First-principles data

| crystal | space group | system | functional | remark | result |
|---|---|---|---|---|---|
| Ga2O3 in the amorphous state | - | O atom (bonded to 3 Ga; 3.84 Å from the defect) at interstitial H (charge +1; as a hydroxyl; nearest metals Ga at 2.4 Å, Ga at 2.4 Å, Ga at 2.6 Å, Ga at 2.7 Å and Ga at 3.4 Å) | r2SCAN meta-GGA | not checked against measurements; a learned potential made the glass; without the cell's charged background, about 0.2 eV higher per unit of positive charge; with the core hole its sign may differ | initial-state chemical shift of the O 1s binding energy from its mean in the defect-free film 0.05 eV; initial-state O 1s core-level shift (CLS) from the same atom's binding energy in the pristine structure 0.03 eV |
| P on Si's site with added H near the interface of HfO2/SiO2 on Si(001) | - | 7.2 Å into the Si from interface 1, the upper (001) face of Si against SiO2 | TASK | one site in one model; shallow levels aren't counted; the passivant doesn't stay bonded at the defect | stable charge state q for EF = EV (Si) 2 e; q at EF = E_CBM of Si 0.00 e |
| Pca2_1 Hf0.5Zr0.5O2(111) ferroelectric capacitor with Pt(111) electrodes under short-circuit boundary conditions | - | 6 cation planes thick, ordered alloy, fcc Pt strained to fit the film, abrupt single-domain model, polarization counted from cubic fluorite, with Y in place of all the outermost cations and 1/2 O removed for each outermost cation at its top interface, polarized toward the top interface | PBEsol on r2SCAN+rVV10 geometries | the same calculation in HSE06 missed its lab check; an electrode reconstructed | electron barrier height for polarization directed away from the interface 2.07 eV; Φn (P pointing toward the interface) 2.40 eV; EF − EV at the interface that the polarisation points away from 1.89 eV; EF − EV at the interface that the polarisation points towards 1.56 eV |
| amorphous ternary oxide containing gallium and zinc in a mole ratio of 1 to 2 | - | O atom (bonded to 4 Zn; 3.49 Å from the defect) at interstitial H (charge +1; as a hydroxyl; nearest metals Ga at 2.2 Å, Ga at 2.4 Å, Zn at 2.5 Å, Zn at 2.7 Å and Zn at 2.9 Å) | LAK on r2SCAN geometries | such values missed their lab check; a learned potential made the glass; the sign means little, as η is near 1 | ¹⁷O C_Q -1.31 MHz |
| Mo(110) slab with a p(2×1) array of O adatoms in threefold-coordinated hollows (½ monolayer) | - | surface Mo atom (bonded to O and 10 Mo, and to Co of the adsorbate; 1.1 Å below the adsorbate-free surface's top heavy atom) beside reacted dicobalt hexacarbonyl tert-butylacetylene (rearranged), coverage 0.55 per nm² | r2SCAN on r2SCAN+rVV10 geometries | other products may be lower | ground-state partial charge on Mo from Bader analysis 0.41 e; final-state Bader charge of Mo, including the core-hole charge -0.04 e |
| an O vacancy with added N near the interface of amorphous HfO2 on amorphous In3GaZn2O8 | - | 0.1 Å into the amorphous HfO2 from interface 1 | HSE06 hybrid DFT | one site in one model; a lower state of another sort isn't counted; a lower structure may be missing; includes a wider rearrangement of the stack; not checked against measurements | energy change on passivation, atoms exchanged with N2 molecules, Fermi level at midgap of amorphous In3GaZn2O8 (negative if exothermic) 1.80 eV; ΔE of the reaction defect + NH3 → passivated defect + 3/2 H2 at EF = midgap of amorphous In3GaZn2O8 (ΔE < 0 exothermic) 2.91 eV |
| bare (0001)-oriented β-Si3N4 surface | - | C atom (bonded to 3 H and C; C-C 1.52 Å) of intact adsorbed GaEt3, coverage 0.67 per nm² | PBEsol ΔSCF on r2SCAN+rVV10 geometries | its lab check passed, but had no case like this; the surface is metastable, as it has a lower form; partly dissociated, with a bond stretched by over 18%; at best metastable, as a reacted form is lower | binding energy Eb of the carbon 1s level with respect to the vacuum level of the surface without adsorbates (calibrated to one measured line) 290.79 eV |
| HfO2/SiO2 bilayer on (001)-oriented Si0.75Ge0.25 epitaxially strained to the Si lattice | - | added Cl atom (bonded to 1 Si at 2.06 Å; 1.4 Å into the amorphous SiO2 from the Si0.75Ge0.25/SiO2 interface at the channel's lower face) at a Si dangling bond (backed by two Ge and one O) with added Cl (charge 0; 0.5 Å into the amorphous SiO2 from the Si0.75Ge0.25/SiO2 interface at the channel's lower face) in a stack | PBEsol ΔSCF on HSE06 geometries | atoms' shifts narrowly missed their lab check; one small model of the interface; the alloy is an ordered stand-in | Cl 2p3/2 BE referenced to the Si0.75Ge0.25 VBM (calibrated to a single experimental peak) 199.36 eV |
| H2 adsorbed on Al-terminated γ-TiAl(110) precovered with 17.5 Al per nm² | - | 1.37 nm² cell | rev-vdW-DF2 | an adsorbed state may be short-lived | sum of net atomic Bader charges over the adsorbate -0.02 e; work-function difference between the surface with and without the adsorbate -0.01 eV; largest harmonic frequency of the adsorbed species 4277 cm⁻¹ |
| alpha-Al2O3 | - | yttrium–nitrogen defect pair (Y_{Al}–N_{O}), charge 0, spin 1/2, about C1 symmetry, nucleus: Al with 5 O at 1.86 to 2.01 Å and 1 N at 1.99 Å, 1.99 Å from the atom with the most spin | r2SCAN on HSE06 geometries | the isotropic part lacks core polarization | ²⁷Al Fermi contact coupling A_iso -15.5 MHz; axial part b of the aluminum-27 hyperfine interaction (A∥ = A_iso + 2b) 1.42 MHz |
| non-crystalline In–Ga–Zn oxide with [In]:[Ga]:[Zn] = 5:1:3 | - | O atom (bonded to 2 In and 2 Zn; 1.72 Å from the defect) at interstitial H (charge -1; as a hydroxyl; nearest metals In at 2.3 Å, Zn at 2.5 Å, In at 2.5 Å, In at 2.7 Å and Zn at 3.0 Å) | LAK on r2SCAN geometries | such values missed their lab check; a learned potential made the glass; metals trap two of the electrons, and in HSE06 such forms are almost never as stable as charge +1; includes a lasting rearrangement of the glass | ¹⁷O C_Q 2.71 MHz |
| GaN | P63mc | Cd on Ga's site at the perfect basal screw dislocation, Burgers vector 1/3⟨11-20⟩, line along ⟨11-20⟩, core structure: shuffle set, in the middle of a six-membered ring, one defect per 12.7 Å of line | HSE06 on r2SCAN geometries | the same calculation in r2SCAN missed its lab check in Si | binding energy to the dislocation (positive = attractive) at a Fermi level 0.16 eV above the VBM 1.60 eV; binding energy to the dislocation (positive = attractive) at a Fermi level 2.98 eV above the VBM 1.12 eV |
| wurtzite AlN | - | yttrium–magnesium defect pair (Y_{Al}–Mg_{Al}), in its lowest form at each charge | r2SCAN meta-GGA | not checked against measurements | P_min (q = 0), lowest principal value of the elastic dipole tensor Pij (P > 0 for expansion) 14.2 eV; middle principal value of the elastic dipole tensor Pij at q = 0 (positive = expands the crystal) 25.3 eV; maximum eigenvalue of the elastic dipole tensor Pij for q = 0 (positive = expansive) 26.5 eV |
| single Sr atom on freestanding 1T-TiS2 monolayer with two S vacancies at nearest sites on opposite faces | - | - | RPBE on r2SCAN+rVV10 geometries | not checked against measurements; the empty opening is metastable | through-sheet diffusion barrier from where the atom lands 1.93 eV |
| monoclinic-phase HfO2 (-111), bare prior to replacing O with 2 Cl (3.1 per square nanometre) | - | recoil ejection of HfCl from the surface, kick along the outward normal to the group HfCl as a whole with ligands that it shared with its neighbours, which has 4 Hf-O, 1 Hf-Cl and 1 Cl-Hf bonds to the surface and whose Hf lies 2.33 Å below the highest atom, 1.31 nm² cell at 0 K, one trajectory after a recoil of 25.31 eV, the departing fragment being the kicked atoms with any ligands that hung on them, less any that have broken away | r2SCAN molecular dynamics | - | sphere-integrated spin magnetization of the escaping fragment at 10.63 fs 0.00 Bohr magnetons; sphere-integrated spin magnetization of the escaping fragment at 22.72 fs 0.00 Bohr magnetons; sphere-integrated spin magnetization of the escaping fragment at 35.86 fs 0.00 Bohr magnetons; sphere-integrated spin magnetization of the escaping fragment at 49.74 fs 0.00 Bohr magnetons; sphere-integrated spin magnetization of the escaping fragment at 64.61 fs 0.00 Bohr magnetons; sphere-integrated spin magnetization of the escaping fragment at 81.33 fs 0.00 Bohr magnetons |
| tetragonal Hf0.5Zr0.5O2:Sn (P42/nmc, Sn at 6.25% of cations) | - | clamped to the polar phase's (111) plane at -2% biaxial strain, in its own lowest orientation, one quasi-random Hf15Zr15Sn2O64 cell | r2SCAN meta-GGA | the same calculation in r2SCAN+rVV10 missed its lab check; the tetragonal cell is distorted, and is tetragonal only on average | mean static dielectric constant at fixed strain 42.6; out-of-plane static dielectric constant (constant strain, fourfold axis ~55° from the surface normal) 52.2; lowest eigenvalue of the clamped static dielectric tensor 16.5; intermediate principal value of the clamped static dielectric tensor 39.4; highest principal static relative permittivity at constant strain 71.9 |